When FeTeS (Pmn2_1) is calculated with r²SCAN, the electron effective mass along the b axis is 0.92 m₀, the effective mass of electrons along the crystallographic c axis is 1.1 m₀ and the electron effective mass along a is 1.6 m₀.